DFT results

Calculations on Ag₂ScGaS₄ (I4̄2m) with MACE-MPA-0 (machine-learned potential) yield an incompressibility of 55 GPa.

Calculations on CeAu₆Si₂ (P4/mmm) with SevenNet-l3i5 (machine-learned potential) yield an incompressibility of 101 GPa.

Calculations on Hg₂Cd₂S₃Te (Cm) with Stillinger-Weber (force field) yield an incompressibility of 59 GPa.

Calculations on CClN (R3m) with PET-MAD-S 1.6+D3(BJ) (machine-learned potential) yield an incompressibility of 11 GPa.

With EAM (force field), we obtain for TaW₄Mo₅ (P4/mmm) an incompressibility of 280 GPa.

With r²SCAN+D3(BJ), we obtain for Ti₂SnSe₆ (P3̄1m) an incompressibility of 36 GPa.

Calculations on Ti3Sn5 (Pmmm) with PET-OMat-S (machine-learned potential) yield an incompressibility of 82 GPa.

Calculations on PtZn₃ (I4/mmm) with vdW-DF-cx yield an incompressibility of 157 GPa.

With MACE-MPA-0 (machine-learned potential), we obtain for MnPd6In (Cmcm) an incompressibility of 136 GPa.

With DFT-PBEsol, we obtain for SnGeSeTe (R3m) an incompressibility of 45 GPa.

Calculations on URh₂Ga₂ (Fmmm) with DFT-r2SCAN (remark: doubtful) yield an incompressibility of 129 GPa.

With DFT-PBEsol, we obtain for Pb₄ZnSeTe₄ (I4/mmm) an incompressibility of 40 GPa.

With MACE-MPA-0 (machine-learned potential), we obtain for Na₂FeSnSe₄ (I4̄) (remark: not the ground state) an incompressibility of 23 GPa.

Calculations on TlCuCdS2 (P2/c) with DFT-PBEsol yield an incompressibility of 31 GPa.

With PET-OMat-S (machine-learned potential), we obtain for La₄Zn₄InSn₃ (Pm) an incompressibility of 54 GPa.

With MACE-MPA-0 (machine-learned potential), we obtain for PbCuPt₂O₆ (Cmmm) an incompressibility of 137 GPa.

With PET-MAD-S 1.6 (machine-learned potential), we obtain for Hf₄Si₂GeZn (P6̄m2) an incompressibility of 108 GPa.

Calculations on BaCa₃Se₄ (Cmmm) (cell parameters taken from BaCa₃S₄) with DFT-PBEsol yield an incompressibility of 77 GPa.

Calculations on SrPdAl₃ (I4mm) with PET-OMat-S (machine-learned potential) yield an incompressibility of 67 GPa.

Calculations on MgCoCuZn (Pmmm) with SevenNet-l3i5 (machine-learned potential) yield an incompressibility of 110 GPa.

With SevenNet-0 (machine-learned potential), we obtain for Li₃Au₈ (C2/m) an incompressibility of 95 GPa.

With GFN1-xTB (tight binding), we obtain for WS2 (R-3m) an incompressibility of 56 GPa. Experiment gives WS2 (P63/mmc) a bulk modulus of 61 GPa.

With MACE-MPA-0 (machine-learned potential), we obtain for Mg₂Sc₂MnS₆ (C2/m) an incompressibility of 59 GPa.

Calculations on MgPd5Sn (P4/mmm) with rVV10 yield an incompressibility of 119 GPa.

Calculations on KZnCoH₆ (P312) with SevenNet-0+D3(BJ) (machine-learned potential) (remark: doubtful) yield an incompressibility of 41 GPa.

With PET-OMat-S (machine-learned potential), we obtain for TiRuNi₂Ge₂ (P4mm) an incompressibility of 174 GPa.

With PET-OMat-S (machine-learned potential), we obtain for BaPtHgGa2 (I-4m2) an incompressibility of 49 GPa.

Calculations on AgLi₂AsTe₄ (I4̄2m) with PET-MAD-S 1.6 (machine-learned potential) yield an incompressibility of 28 GPa.

Calculations on PbNbO3 (Pm-3m) with MACE-MPA-0 (machine-learned potential) yield an incompressibility of 176 GPa.

With DFT-PBEsol, we obtain for RbYBiH (R3m) (cell parameters taken from RbInBiH) an incompressibility of 27 GPa.

With DFT-r2SCAN, we obtain for Li₄Co₇O₁₆ (P2₁) an incompressibility of 120 GPa.

With DFT-r2SCAN, we obtain for In₆P₂AsSb₃ (P3m1) an incompressibility of 51 GPa.